With HSE03+SOC, we obtain for a (110) film of LaMg8 (about 14 Å thick ({100} on the underlying cubic axes)) a calculated band gap of 0.00 eV. Calculations on gold replacing cobalt in CoLa2Ba (R3m, no. 160) (1 in 7) with GGA-PBEsol yield a substitution energy of -0.98 eV. Calculations on molybdenum replacing iron (next to 2 Fe and 6 Si) in diiron silicide (P-3m1, no. 164) (1 in 24) with GGA-PBEsol yield a density of states within about 0.4 eV of the Fermi level of 0.733 states/eV per atom, a spin polarisation near the Fermi level of 13.07 %, a net spin moment of the cell of 24.73 μB and a largest spin moment on one atom of 2.503 μB. With GGA-PBEsol, we obtain for indium replacing gold in AgAu2Pd9 (P4/mmm, no. 123) (1 in 4) a density of states within about 0.4 eV of the Fermi level of 1.036 states/eV per atom. Calculations on NbB3 (C2/c) with vdW-DF2 yield a density of states within about 0.4 eV of the Fermi level of 0.256 states/eV per atom. With revTPSS, we obtain for antimony replacing silicon in SiWO5 (C2/c, no. 15) (1 in 4) a net spin moment of the cell of 1 μB and a largest spin moment on one atom of 0.158 μB. Calculations on the (100) facet of Ni2Co5Fe (I4/mmm, no. 139) (6.9 Å film) with r²SCAN yield a surface energy of 2.44 J/m². Calculations on FeHfB4 (Cmmm, no. 65) with GGA-PBEsol yield a volume of 8.4 Å³ per atom. With PET-MAD-S 1.6 (machine-learned potential), we obtain for RuRhPt2Al4 (P4mm) a shear modulus (Hill average) of 74.20 GPa, a Young's modulus (Hill average) of 195.8 GPa, an elastic constant C11 of 229.4 GPa, an elastic constant C12 of 175.7 GPa, an elastic constant C13 of 132.5 GPa and an elastic constant C33 of 284.4 GPa. Calculations on magnesium replacing titanium in W7Ti (Im-3m, no. 229) (1 in 4) with HSE yield a substitution energy of 3.03 eV. Calculations on the (0001) facet of Al4CoIr2 (R-3m, no. 166) (6.6 Å film) with SevenNet-l3i5 (machine-learned potential) yield a surface energy of 1.25 J/m². With SevenNet-l3i5 (machine-learned potential), we obtain for sulfur replacing phosphorus (site 5 of 8) in GaIn7P8 (Cm, no. 8) (1 in 16) a substitution energy of -0.56 eV.